Calculated properties

crystal  symmetry  system  functional  remark  result
TiSi2  Fddd  free-standing 1.24 nm thick (111) film, with a the shortest axis and c the longest, 20 atomic layers, both faces Si-terminated and cut 0.28 Å above the next Si layer, with 4.4 O atoms/nm² adsorbed in an ordered layer on the top face, 300 K, current along [1-10], by projection on atomic spheres  r²SCAN  partly reconstructed from the ideal cut  share of the ballistic conductance (layer 6 from the top, Si) 1.4 %; share of the ballistic conductance (layer 7 from the top, Si) 1.1 %; share of the ballistic conductance (layer 8 from the top, Si) 1.3 %; share of the ballistic conductance (layer 9 from the top, Si) 1.1 %; share of the ballistic conductance (layer 10 from the top, Ti) 10.4 %; share of the ballistic conductance (layer 11 from the top, Ti) 11.2 %
nickel monoaluminide (NiAl)  Pm3̄m, no. 221  freestanding 5.06 nm (110) film, decomposed using atomic-sphere projections, conduction along [001] at 300 K, film of 25 atomic planes  r²SCAN  -  share of the ballistic conductance (layer 7 from the top, Al/Ni) 3.9 %; share of the ballistic conductance (layer 8 from the top, Al/Ni) 3.9 %; share of the ballistic conductance (layer 9 from the top, Al/Ni) 3.9 %; share of the ballistic conductance (layer 10 from the top, Al/Ni) 3.9 %; share of the ballistic conductance (layer 11 from the top, Al/Ni) 3.9 %; share of the ballistic conductance (layer 12 from the top, Al/Ni) 3.9 %
Pt₂Al₃  P3̄m1, no. 164  freestanding 1.48 nm (011̄2) film, decomposed using atomic-sphere projections, conduction along [21̄1̄0] at 300 K, film of 21 atomic planes  r²SCAN  -  share of the ballistic conductance (layer 7 from the top, Al) 0.9 %; share of the ballistic conductance (layer 8 from the top, Al/Pt) 11.3 %; share of the ballistic conductance (layer 9 from the top, Al) 0.8 %; share of the ballistic conductance (layer 10 from the top, Al) 0.8 %; share of the ballistic conductance (layer 11 from the top, Al/Pt) 10.5 %